Calculated properties

- hydroxylated anatase TiO₂(001) surface (4.7 terminal OH/nm²), surface Ti atom (bonded to 5 O, and to F of the adsorbate; 1.7 Å below the adsorbate-free surface's top heavy atom; one of 2 alike) beside intact adsorbed SiF4, surface coverage 0.78 nm⁻²: PBEsol ΔSCF on r2SCAN+rVV10 geometries (remark: its lab check passed, but had no case like this; the real surface's full reconstruction is left out; less sure for a transition metal in a compound) ΔEB(Ti 2p3/2) relative to the substrate line 0.11 eV